Computed values

## Ca2In6Ga (Cmmm)
r²SCAN results
volume: 26.1 Å3/atom